Simulation summary

Au2Pb (space group Fd-3m), r2SCAN structure | r2SCAN with spin–orbit coupling | mean Fermi velocity: 4.80 ×10⁵ m/s
(101)-oriented alpha-cristobalite SiO$_{2}$ with 4.9 Q3 Si-OH surface sites per nm², band of the bend of OH bonded to Si (the lower in wavenumber of 2 such; 2 modes per cell) at the reacting site after the step Hf-O-H* + HfCl4 → Hf-O-HfCl3* + HCl (earlier: HfCl4 binds at O-H and loses Cl as HCl, then H2O replaces the grafted group's Cl with OH, releasing HCl (three times)), 1.6 nm² cell | DFT (PBEsol) (remark: not checked against measurements; the product may have lower forms; less sure, as it couples to atoms that were held) | infrared intensity (per cell, field normal to the surface): 66 km/mol